Computed values

W₂TiSi₂C₅ in R3m, No. 160, under uniaxial strain of +3% in the [0001] direction
functional: PET-MAD-S 1.6 (machine-learned potential)
V/N: 11.9 Å3/atom

HfNbC₂ in Pmmn, No. 59
functional: PET-OMAD-S (machine-learned potential)
K_0: 253 GPa